First-principles data

Compound; Symmetry; Case; Functional; Remark; Ordinary Hall effect (OHE) coefficient in a weak a-axis magnetic field at 295 K (negative for electrons) [×10⁻¹⁰ m³/C]; low-field ordinary R_H (295 K, H ∥ c) [×10⁻¹⁰ m³/C]; Direction-averaged ordinary low-field Hall coefficient R_H at 295 K (negative for electrons) [×10⁻¹⁰ m³/C]
ScNiC2; P4/nmm; r2SCAN structure; HSE06 + Boltzmann transport with a constant relaxation time; "the same calculation in r2SCAN missed its lab check on Hall coefficients for a constant mean free path; the mean Hall coefficient's sign depends on the scattering that is assumed"; 0.756; 2.35; 1.29